{"formula": "freestanding ZrO2 membrane with (001) faces and 6 cation layers, derived from the monoclinic P21/c polymorph", "case": "2×1 in-plane supercell, bare slab, 2 Lu replacing Zr plus 1 O vacancy in a 54 Å² cell, dopants in the topmost cation layer", "xc": "one-shot HSE06 on r2SCAN+rVV10 orbitals and geometries", "remark": "not checked against measurements", "Lu incorporation energy from bixbyite Lu2O3 with monoclinic ZrO2 formed [eV per Lu]": 0.197}